First-principles data

[HSE06+BSE] scheelite LuNbO4 in I41/a (remark: doubtful): binding energy of the first direct exciton = 0.788 eV, lowest optically allowed excitonic transition energy = 4.956 eV, n_BSE(589 nm) = 2.244
[HSE06+BSE] RbBrF2 in P63/mmc: binding energy of the first direct exciton = 3.933 eV
[HSE06+BSE] CaC₂-II in C2/c: binding energy of the first direct exciton = 0.692 eV, n_BSE(589 nm) = 2.090 [experimental value: CaC2 (I4/mmm): refractive index = 1.75]
[HSE06+BSE] SrSnV₂O₈ in P3̄m1, -4.5% (112̄0) biaxial strain, out-of-plane dimension fixed: binding energy of the first direct exciton = 1.716 eV, lowest optically allowed excitonic transition energy = 3.951 eV, n_BSE(589 nm) = 1.978
[HSE06+BSE] NaTlBa₂Br₆ in R3: binding energy of the first direct exciton = 0.935 eV, lowest optically allowed excitonic transition energy = 4.076 eV, n_BSE(589 nm) = 2.039
[HSE06+BSE] SrSc₂O₄ in Fd3̄m: binding energy of the first direct exciton = 0.937 eV, lowest optically allowed excitonic transition energy = 4.821 eV, n_BSE(589 nm) = 1.998
[HSE06+BSE] Na3TeO3F3 in R3, at 6 GPa: binding energy of the first direct exciton = 2.289 eV, lowest optically allowed excitonic transition energy = 2.854 eV, n_BSE(589 nm) = 1.668
[HSE06+BSE] alpha-cristobalite SiO₂ in P4₁2₁2, +2% (100) biaxial strain: binding energy of the first direct exciton = 1.366 eV, n_BSE(589 nm) = 1.529 [experimental value: unstrained SiO2 (cristobalite, P41212): refractive index = 1.49 (at 589 nm, single listed index); unstrained SiO2 (α-quartz, P3121): exciton binding energy = 0.6 eV (single crystal, approximate, absorption edge minus first exciton peak)]
[HSE06+BSE] AlPS₃Se in P1, +1.6% (001) biaxial strain: binding energy of the first direct exciton = 0.493 eV, n_BSE(589 nm) = 2.493
[HSE06+BSE] BaCdB₂O₅ in C2: binding energy of the first direct exciton = 0.799 eV, lowest optically allowed excitonic transition energy = 4.121 eV, n_BSE(589 nm) = 1.859
[HSE06+BSE] LuGaB2O6 in R-3 (remark: doubtful): binding energy of the first direct exciton = 1.592 eV, lowest optically allowed excitonic transition energy = 5.707 eV, n_BSE(589 nm) = 1.917
[HSE06+BSE] Y₂CN₂O₂ in P6₃/mmc, +2.25% strain along the [0001] axis, no transverse cell relaxation: binding energy of the first direct exciton = 0.747 eV, n_BSE(589 nm) = 2.049